Simulation summary

Crystal; Space group; Case; Method; Remark; Distance from the W atom to its nearest neighbour, N (charge 0) [Å]; Displacement of the W atom from the lattice site (charge 0) [Å]
gallium aluminum nitride (GaAl₇N₈); Cm, no. 8; W incorporated on the Ga sublattice, alloy with ordered site occupancies; r²SCAN; this charge state isn't settled; 2.00; 0.18